Simulation summary

crystal & space group & system & method & remark & result \\
\hline
reconstructed bare monoclinic HfO$_2$(001) & - & recoil ejection of Hf from the surface, kick 50° from the outward normal at a random open azimuth to the Hf atom, which has 5 Hf-O bonds to the surface and lies 0.92 Å below the highest atom, 1.06 nm² cell at 0 K, one trajectory after a recoil of 41.04 eV, the departing fragment being the kicked atoms with any ligands that hung on them, less any that have broken away & r2SCAN molecular dynamics & may be off, as the trajectory didn't conserve energy well & force pulling the departing fragment back (at 12.3 fs) 2.75 eV/Å; force pulling the departing fragment back (at 25.65 fs) 5.37 eV/Å; force pulling the departing fragment back (at 38.64 fs) 6.75 eV/Å; force pulling the departing fragment back (at 54.2 fs) 2.87 eV/Å; force pulling the departing fragment back (at 71 fs) 3.58 eV/Å; force pulling the departing fragment back (at 90.57 fs) 3.65 eV/Å \\
AlN (0001) face with adsorbed fluorine (F/top-layer Al atomic ratio = 0.75) & - & Cl atom (bonded to B, and to Al of the surface; one of 2 alike) of intact adsorbed BCl3, coverage 1.00 per nm² & r2SCAN+rVV10 & the slab has an unscreened polarization field; a bond of the surface opens & bond length Cl-B 1.89 Å; bond length Cl-Al (to the surface) 2.30 Å; height above the adsorbate-free surface's top heavy atom 0.5 Å \\
wurtzite GaN & P63mc & Fe on Ga's site next to Si on Ga's site, charge 0, C1 symmetry, local vibrational mode: the highest of 8, mainly a stretch of N-Si & r²SCAN & - & isotope shift of the harmonic wavenumber (³⁰Si in place of ²⁸Si at the defect's Si) -6.8 cm-1; isotope shift of the harmonic wavenumber (¹⁵N in place of ¹⁴N at an N 1.74 Å from the defect's Si) -18.4 cm-1 \\
SiHCl$_2$/Si-terminated Mo$_3$Si(110) with an O precoverage of 17.0 nm⁻² & - & 1.35 nm² cell & rev-vdW-DF2 & the surface itself rearranges; the layer has a lower arrangement that the search missed; the search may have missed a lower arrangement of the layer; may include a further rebuilding of the surface & shortest bond from adsorbate Si to surface Si 2.35 Å; longest Cl-Si bond length within the adsorbate 2.06 Å; Si-H bond length within the adsorbate 1.49 Å \\
polar Pca2₁ phase of HfO$_2$ with 6.25 cat.% Lu and compensating vacancies on 1.56% of O sites & - & (111) film at -2% biaxial strain, one quasi-random Hf30Lu2O63 cell, uniform polarization reversal with the polar and spacer layers swapping roles & r2SCAN+rVV10 & - & volume per cation site (at the transition state) 32.89 Å³; calculated band gap (at the transition state) 4.2 eV \\
polar Pca2₁ ZrO$_2$ with cation-site fractions of 6.25% Mg and 12.5% Ta & - & stress-free, one quasi-random Zr26Ta4Mg2O64 cell, uniform polarization reversal with oxygen crossing the cation planes, through Pbcm & r²SCAN & not checked against measurements & switching barrier 149.6 meV per formula unit; energy of the reversed state relative to the start, with the dopants left in place 4.2 meV per formula unit; spontaneous polarization (half the charge switched along c) 71.1 μC/cm² \\
indium gallium oxide (amorphous, 1 In per 5 Ga) & - & Ga atom (bonded to 4 O and 1 H; to 4 O without the defect; 1.76 Å from the defect) at an O vacancy holding one H (charge +1; as H on metal; the missing O was bonded to 3 Ga; nearest metals Ga at 1.8 Å, Ga at 2.0 Å, Ga at 2.1 Å, Ga at 3.1 Å and Ga at 3.6 Å) & r²SCAN & not checked against measurements; a learned potential made the glass; without the cell's charged background, about 0.2 eV higher per unit of positive charge; with the core hole its sign may differ & initial-state Ga 1s binding-energy shift (relative to its element's mean in the defect-free film) 0.15 eV; initial-state Ga 1s binding-energy shift (relative to the same atom without the defect) 0.11 eV \\
In-Ga-Zn oxide (amorphous, 2:1:2 metal atomic ratio) & - & Ga atom (bonded to 4 O; to 5 O without the defect; 2.32 Å from the defect) at an O vacancy holding one H (charge +1; as H on metal; the missing O was bonded to 1 Ga and 3 Zn; nearest metals Zn at 2.0 Å, Zn at 2.2 Å, Ga at 2.3 Å, Zn at 2.7 Å and Zn at 3.3 Å) & HSE06 on r2SCAN geometries & such values missed their lab check; a learned potential made the glass & quadrupole coupling C_Q of ⁷¹Ga 36.2 MHz \\
regular Si-O bond near the interface of amorphous-SiO$_2$-supported orthorhombic HfO$_2$(100) & - & 0.6 Å into the amorphous SiO2 from interface 1, total charge 0, reaction: among the atoms of Si-O + H2O, a step that breaks Hf-O, Hf-O and O-H and forms Hf-O and O-H & RPBE & one path at one site in one model; a more direct path may be much lower; not checked against measurements & energy of the transition state relative to the neutral site alone and H2O in the gas 1.56 eV \\
an O vacancy near the interface of GeO2 on Ge(001) & - & 5.1 Å into the amorphous GeO2 from interface 2, total charge +1, reaction: among the atoms of Ge-H-Ge, a step that breaks Ge-H and forms O-H & r2SCAN + transition-state theory with a kT/h prefactor & one path at one site in one model; a more direct path may be much lower; more than one step, with one saddle converged; not checked against measurements & log10 of the zero-point-corrected forward rate per second (at 125 °C) -16.8; log10 of the zero-point-corrected forward rate per second (at 400 °C) -4.5; log10 of the zero-point-corrected reverse rate per second (at 125 °C) -13.0; log10 of the zero-point-corrected reverse rate per second (at 400 °C) -2.2 \\
gas-phase dissociation Pd(NH2)(acac)⁻ → Pd(acac)⁻ + NH2 & - & acac: acetylacetonato & ωB97M-V//ωB97X-D3(BJ) & not checked against measurements & dissociation energy at 0 K 2.86 eV \\
α-quartz SiO2 & P3221 & Mg on Si's site next to interstitial Li, charge +1, spin 1, about C2 symmetry, nucleus: O with 2 Si at 1.60 to 1.63 Å, 2.5 Å from the atom with the most spin, mean of 2 alike & DD-PBE0 on HSE06 geometries & the ground state is unsure & isotropic ¹⁷O hyperfine coupling a -5.65 MHz; axial ¹⁷O hyperfine coupling b (A∥ = a + 2b) -4.09 MHz; quadrupole coupling eQVzz/h of ¹⁷O -5.03 MHz; net spin on the atom (in its Voronoi cell) 0.040 electrons \\